DFT results

HgZnS$_{2}$ [P6$_{3}$mc]
functional: WC
V/N: 22.3 Å³ per atom

NbSeS, sheet
functional: DFT (PBE)
nearest-neighbor distance averaged over all atoms: 2.523 Å
separation of the outermost nuclei along the surface normal: 3.488 Å
unit cell dimension a: 5.891 Å
average of the 6 shortest interatomic distances from the Nb site: 2.549 Å

GaAl$_{3}$P$_{2}$As$_{2}$ [Pm], +0.8% [001] uniaxial strain
functional: DFT (PBEsol)
remark: doubtful
CBM effective mass: 0.19 mₑ

Si$_{2}$TiO$_{6}$ [I4/mmm]
functional: DFT (PBEsol)
V/N: 8.3 Å³ per atom